First-principles data

LaN₅TaTi₃ (No. 59) by DFT (PBEsol) → D_calc 8.01 g/cc, energy above the lowest-energy combination of other phases 71 meV atom⁻¹, density of states at the Fermi energy 0.32 per eV per atom
B₈Hf₅Tl₂ (No. 187), (0001) surface plane by DFT (r2SCAN) → work function φ 4.15 eV
B₂PReW₄ (No. 140), (114) surface plane by DFT (r2SCAN) → surface formation energy 2.44 J/m^2
O₂Ti (No. 63) by r2SCAN+U → theoretical VBM–CBM gap 3.37 eV; vs expt.: O2Ti (phase not stated): band gap = 3.0 eV (298 K)